DFT results

DFT (r2SCAN) run on ordered Ba₀.₅Sr₀.₅Sc₃TaOs₃Sb in #99 finished: net magnetization = 0.00 Bohr magnetons per atom
r2SCAN+rVV10 run on Ag₂TiNbSe₄ in #8 (remark: the magnetic order is undecided) finished: net magnetization = 0.13 Bohr magnetons per atom
r2SCAN+rVV10 run on Rb₂S₂ in #189 finished: net magnetization = 0.00 Bohr magnetons per atom
DFT (r2SCAN) run on KGdOF2 in Pnma, (101) surface finished: γ_surf = 0.55 J/m^2
DFT (r2SCAN) run on Ba₃PbBi₄O₁₂ in #1 finished: formation energy = -1.77 eV per atom
DFT (r2SCAN) run on Zr2SnN in P63/mmc, (10-10) surface (remark: on (10−10), with the saddle 0.24 eV below the gas) finished: H₂O dissociation barrier starting from the gas-phase molecule at the r2SCAN level = 0.00 eV
DFT (r2SCAN) run on Ni5RuPt5Cu in Pmmm finished: formation energy = -0.07 eV per atom
DFT (r2SCAN) run on Cu7Al in Fm-3m finished: bulk modulus = 156 GPa
DFT (r2SCAN) run on Ca₂TiO₄ in #14 finished: self-trapping energy EST for electrons = 0.94 eV, energy of the self-trapped electron level below the conduction band edge = 2.24 eV, E_CBM − E_level for an electron self-trapped on titanium = 2.24 eV
DFT (r2SCAN) run on Zn₂Be₃Si₅N₁₀ in #82 finished: G-modulus = 157 GPa, Young modulus = 382 GPa
DFT (r2SCAN) run on Heusler Co₂VGa, elements: metals finished: energy cost of the most favourable interchange of two atoms of different species = 1.39 eV
DFT (r2SCAN) run on TlNdO3 in Ibca finished: formation energy = -2.15 eV per atom